Calculated properties

Compound; Symmetry; System; Functional; Remark; Result
orthorhombic CoPt₂Si₆; Immm; -; SevenNet-l3i5 (machine-learned potential); -; "isotropic shear modulus μ (Hill approximation) 24.66 GPa; VRH Young's modulus 70.18 GPa; highest Γ-point phonon frequency of the simulation cell 338.9 cm⁻¹"
monoclinic ScGa₃Al₂N₆; Cm; -; PBEsol; -; "mean electronic dielectric constant ε∞ 5.635; zero-frequency electronic refractive index (directional average) 2.374"
monoclinic Mn₃P₂; C2/m; -; PBE; -; "lattice parameter a 12.07 Å; length of lattice vector b 3.245 Å; c lattice constant 8.337 Å"
monoclinic Si₅C₄Ge; Cm; -; PBEsol; doubtful: it relaxed to a cell whose proportions differ from the given one's by over 8%; DOS near EF (about ±0.4 eV) 0.094 states/eV per atom
rhombohedral MgSiO₃; R32; -; PBE; -; "lattice parameter a 4.895 Å; c lattice constant 12.90 Å"
orthorhombic Ca₃Au; Pnma; (100) surface, film thickness 7.8 Å; PBE; -; surface energy σ 0.71 J/m²
triclinic La₂Pt₃AuSnSi₃; P1; -; PBEsol; -; "crystallographic density Dx 10.67 g cm⁻³; mean nearest-neighbor separation 2.591 Å; lattice parameter a 5.921 Å; length of lattice vector b 5.924 Å; c lattice constant 6.245 Å; average distance between Si and its 4 nearest neighbours 2.461 Å"
3R-GaSe; -; free-standing 2D crystal, 2-layer stack; PET-OMat-S+D3(BJ) (machine-learned potential); -; energy of cleavage 0.31 J/m²